DFT results

GGA-PBE predicts that MoO12W3 in Pmm2 has a unit-cell parameter a of 5.342 Å, a lattice parameter b of 10.69 Å and a cell length c of 4.031 Å.